| Compound | Symmetry | Method | Crystal density [g/cc] | Energy above the convex hull of competing phases [meV per atom] | E_coh per atom [eV per atom] |
|---|---|---|---|---|---|
| LiAlW2N4 | Pnnm | r2SCAN meta-GGA | 10.49 | -59 | 6.07 |